DFT-HSE06 predicts that the (100) surface of Rb2PtTe2 (Immm) (4.0 Å film) has a calculated band gap of 0.4 eV. rev-vdW-DF2 predicts that a neutral Mn-on-Ga antisite in Mn4ZnGaC2 (P-6m2) (32-atom cell) (remark: doubtful: the result may owe much to the strain of another method's geometry) has a net spin moment of the cell of 35.2 μB and a largest spin moment on one atom of 3.428 μB. DFT-PBEsol predicts that a (001)-oriented film of Sr3Rh4Zn2 (film thickness ~8 Å, plane indexed on the ordered lattice) has a lattice constant a of 4.321 Å, a lattice constant b of 10.89 Å, a mean distance to the nearest neighbour of 2.665 Å and a height between the outermost atoms of 6.454 Å. DFT-HSE06 predicts that the (110) surface of LaInOSe2 (Aem2) (5.3 Å film) has a calculated smallest direct gap of 2.898 eV. DFT-HSE06 predicts that V5Ru2(100) (C2/m) (slab thickness = 4.6 Å) (remark: doubtful: it includes the strain energy of another functional's geometry) has a surface energy of 3.5 J/m². SCAN gives Sr8Te3SeH8 (C2/m) (remark: doubtful: it includes the strain energy of another functional's geometry) an energy of mixing from Sr2TeH2 and Sr2SeH2 in the I4/mmm structure of 6.495 meV/atom. DFT-PBEsol predicts that a free-standing 2D crystal of ordered PtS1.5Se0.5 has an ionization potential of 6.1 eV. DFT (LDA) gives neutral antisite Nb on the Ru sublattice (Nb(Ru)) in Nb3MoRu2 (P4/mmm) (24-atom simulation cell) a density of states within about 0.4 eV of the Fermi level of 0.695 states/eV per atom. r²SCAN+D3(BJ)-ATM predicts that a neutral Ti-site vacancy (V(Ti)) in Hf2TiZrO8 (I-4) (48-site supercell, all Δμ = 0 relative to the elemental phases) (remark: doubtful: it includes the strain energy of another functional's geometry) has a defect formation energy of 15.7 eV. DFT-r2SCAN predicts that the (100) surface of PdSn4 (P4/nbm) (12.9 Å film) has a density of states within about 0.2 eV of the Fermi level of 0.498 states/eV per atom. DFT-HSE06 gives a (10-10)-oriented film of Au5Ag (~9 Å thick ({11-20} of the parent hexagonal lattice), outermost Au replaced by Mg) a calculated band gap of 0.0 eV. DFT-PBEsol gives SrAg2Te2 (I4/mmm) an elastic Debye temperature of 168.8 K.